Crystal & System & Theory & Result \\
\hline
third intermediate in the aqueous cleavage of the Si-N bond of Si(NH2)3-NHSiH3 (a cluster model of silicon nitride) by H3PO4 with H3O⁺ & 3 further explicit waters, etchant at 1 mol/L, its parts already together, associative path; at this point: adduct & ωB97M-V/SMD//B3LYP-D4 & Si(central)–N(leaving) Wiberg index 0.70; intrinsic atomic orbital (IAO) charge on the Si center 1.72 e; leaving N atom charge (IAO) -1.19 e \\
first activated complex in the rupture of the Si–N linkage of Si(NHSiH3)3-NH2 (cluster representing silicon nitride) by H2O with the participation of HF in the aqueous phase & 3 further explicit waters, etchant at 1 mol/L, associative path; at this point: Si-O forms and H transfer & ωB97M-V/SMD//B3LYP-D4 & Si(central)–N(leaving) Wiberg index 0.52; intrinsic atomic orbital (IAO) charge on the Si center 1.73 e; leaving N atom charge (IAO) -0.77 e; bond order (Wiberg) of the nascent Si–O bond 0.19 \\